DFT results

ScLuAl2O6 (space group I-42m) by SevenNet-l3i5 (machine-learned potential) → lowest ω_opt(Γ) (< 0 if imaginary) -253.1 cm-1
EuCO3 (space group R3m) by HSE06 hybrid DFT → calculated E_g 2.72 eV